Compound; Symmetry; Case; Method; Remark; Result
InGa2AlSb4; R3m; (11-20) surface, 8.8 Å film; r2SCAN+rVV10; -; theoretical minimum direct band gap 1.254 eV
TiS2; P-3m1; sheet, 1 layer; PET-MAD-S 1.6 (machine-learned potential); doubtful: it includes the strain energy of another functional's geometry; formation energy per atom -1.51 eV/atom
PtNiF6; R-3; neutral vacancy on the platinum sublattice, 32-atom supercell, referenced to the pure elements; LDA; -; E_form 4.90 eV
MoTi; Cmmm; neutral titanium-on-molybdenum antisite, 32-atom cell, Ti-rich growth conditions; r²SCAN; -; E_form 0.01 eV
Al3BP4; -; two-dimensional crystal; GGA-PBEsol; -; "average nearest-neighbor distance 2.057 Å; thickness d from the bottommost to the topmost atom 0.000 Å; cell parameter a 7.487 Å; mean B–neighbor distance (3 nearest neighbors) 1.922 Å; mean Al–neighbor distance (3 nearest neighbors) 2.249 Å"
WHfN2; P-6m2; neutral vacancy on the nitrogen sublattice (next to 2 Hf and 3 W), cell size N_atoms = 32; AM05; -; electronic density of states near the Fermi level (within about 0.4 eV) 0.417 states/eV per atom
Ti3Hf; P4/mmm; (110)-oriented surface, 6.4 Å slab; GGA-PBE; -; "average nearest-neighbor distance 2.811 Å; geometric slab thickness excluding atomic radii 4.265 Å; closest atom–atom distance 2.753 Å"
MoP4; C2/c; -; GGA-PBE; -; electronic density of states near the Fermi level (within about 0.2 eV) 0.079 states/eV per atom